| compound | space group | case | theory | result |
|---|---|---|---|---|
| triclinic TiHfZr2O8 | P1 | - | r²SCAN | average distance between Hf and its 5 nearest neighbours 2.070 Å |
| monoclinic Sn2S3Se | Cm | - | PW91 | calculated E_g 0.9 eV |
| orthorhombic PtIrSi2 | Pmc2_1 | (010)-oriented surface, t_film = 18.1 Å | optB88-vdW | calculated E_g 0.0 eV |
| trigonal Zn2SeS | P3m1 | Fe atom occupying a Zn lattice site (next to 3 S and 1 Se), 1 of 16 replaced | r²SCAN | net spin magnetisation per cell 4 Bohr magnetons; max. atomic spin moment m_s 3.353 Bohr magnetons |
| monoclinic Mo4Nb2Ti | Cm | neutral vacancy on the Ti sublattice, 28-atom supercell, referenced to the pure elements | PET-MAD-S 1.6 (machine-learned potential) | E_f 2.8 eV |
| triclinic TeSe2 | P1 | - | LDA | ΔE_mix vs. P3121 Te and P3121 Se -25.07 meV/atom |
| ilmenite SnMgO3 | - | (0001)-oriented surface, t_film = 14.1 Å | LDA | VBM depth below vacuum 6.2 eV |
| tetragonal ZrHfGe2O8 | I-4 | - | MACE-MPA-0+D3(BJ) (machine-learned potential) | C44 77.62 GPa; Poisson's ratio (Voigt–Reuss–Hill average) 0.312; longitudinal wave speed c_L in a polycrystal 6.964 km/s; isotropic aggregate V_S 3.642 km/s; Debye characteristic temperature from elastic data 553.0 K |